51R-CSi, +2% biaxial strain in the (0001) plane, other dimensions held by SevenNet-0 (machine-learned potential) → energy relative to the unstrained cell 13.09 meV/atom, mean in-plane stress, positive in tension 9.576 GPa
monoclinic Al3Cd2InO8 (Cm, monoclinic), +3% biaxial strain in the (001) plane by MACE-MPA-0 (machine-learned potential) → energy relative to the unstrained cell 14.09 meV/atom, mean in-plane stress, positive in tension 6.247 GPa